Simulation summary

| Crystal | Symmetry | Case | Theory | Remark | Formation energy [eV] |
|---|---|---|---|---|---|
| Cd4Se5TeZn2 | P3m1, #156 | neutral Zn-on-Cd antisite defect (site 3 of 4), 36-atom cell, from the pure elements | r2SCAN+D4 | doubtful: it includes the strain energy of another functional's geometry | -0.24 |
| MgCdZnO3 | P-4m2 | neutral Zn-on-Mg antisite, 48-atom cell, from the pure elements | HSE06 | - | 2.32 |
| La2RuPt3P4 | P-4m2 | neutral P interstitial, 30-atom cell, from the pure elements | GGA-PBEsol | - | 2.00 |
| portlandite (CaH2O2) | - | neutral missing H atom, 45-atom cell, from the pure elements | LDA | doubtful: it includes the strain energy of another functional's geometry | 3.62 |
| Hf3S4Se4Ti | P-3m1, #164 | neutral O at an interstitial site, 36-atom cell, from the pure elements | rVV10 | - | -1.77 |
| Hf3Zr3C2N4 | P3m1 | neutral C vacancy (next to 6 Zr), 36-atom cell, from the pure elements | HSE06 | doubtful: it includes the strain energy of another functional's geometry | 1.78 |
| Y4Zn3In | R-3m | neutral He interstitial, 32-atom cell, from the pure elements | GGA-PBEsol | - | 1.87 |
| Mg2RhAl4Ge2 | C2/m | neutral Rh-on-Ge antisite, 36-atom cell, from the pure elements | r²SCAN | doubtful | -1.47 |
| Al4As3N | C2, #5 | neutral missing As atom (site 2 of 2), 48-atom cell, from the pure elements | GGA-PBEsol | - | 1.08 |
| AuLaSi | P63/mmc, #194 | neutral La self-interstitial, 24-atom cell, from the pure elements | r²SCAN | - | 2.47 |
| Rh9Co2Zn | P4/mmm | neutral Rh vacancy (site 1 of 4), 48-atom cell, from the pure elements | GGA-PBEsol | - | 1.69 |
| As3CdCsZn3 | Pmm2, #25 | neutral missing As atom (next to 2 Cd and 6 Zn), 32-atom cell, from the pure elements | r2SCAN+SOC | doubtful: it includes the strain energy of another functional's geometry | 1.43 |